Calculated properties

## RbLi2O3 (space group Imm2, No. 44)
r2SCAN meta-GGA results
Li–neighbour distance averaged over the 6 closest atoms: 2.097 Å

## Na2LiTlI4 (space group Cmmm, No. 65)
r2SCAN meta-GGA results
Li–neighbour distance averaged over the 6 closest atoms: 3.071 Å